Computed values

wurtzite gallium mononitride (space group P6_3mc, hexagonal), defect pair of a substitutional lithium impurity at the gallium site and a substitutional scandium impurity at the gallium site, charge 0, spin 1, about Cs symmetry, nucleus: N with 3 Ga at 1.94 to 1.96 Å and 1 Li at 2.22 Å, with the most spin, mean of 2 alike by r2SCAN on HSE06 geometries => ¹⁴N nuclear quadrupole coupling constant 3.22 MHz, site spin magnetisation (Voronoi-cell integration) 0.652 electrons
wurtzite AlN (space group P63mc), Sr on Al's site, charge 0, spin 1/2, about Cs symmetry, nucleus: N with 4 Al at 1.85 to 1.90 Å, 2.73 Å from the atom with the most spin, mean of 2 alike by r2SCAN on HSE06 geometries => ¹⁴N nuclear quadrupole coupling constant -0.14 MHz, site spin magnetisation (Voronoi-cell integration) 0.056 electrons